First-principles data

When KAgMnI4 [I-4] is calculated with HSE, the calculated least direct gap is 3.67 eV and the calculated band gap with spin-orbit coupling is 3.44 eV.
We ran r²SCAN on Mn5Co [P4/mmm] and found that its states at the Fermi level is 0.53 per eV per atom.
When KNa5H6 [C2/m] is calculated with r2SCAN + SOC, the r2SCAN gap with the coupling is 3.97 eV.
We ran r²SCAN on Ti3VRu4 [Pmmm] and found that its mean Bader basin volume (Ti) is 9.0 Å³, its mean Bader basin volume (V) is 9.8 Å³ and its mean Bader basin volume (Ru) is 19.1 Å³.